Computed values

* ordered Zr$_{0.5}$Ti$_{0.5}$Mo$_2$N$_3$ (P$\bar{3}$m1), +1.5% (0001) biaxial strain: GGA-PBEsol density of states within about 0.4 eV of the Fermi level 0.387 states/eV per atom, energy relative to the unstrained cell 8.567 meV/atom, mean in-plane stress, positive in tension 8.943 GPa
* Al$_2$N$_4$ScY (P$\bar{4}$2m): GGA-PBEsol hole mass (harmonic mean over directions) 2.458 m_e, shear modulus (Hill average) 46.63 GPa, Young's modulus (Hill average) 127.3 GPa, elastic constant C11 194.4 GPa, elastic constant C12 139.0 GPa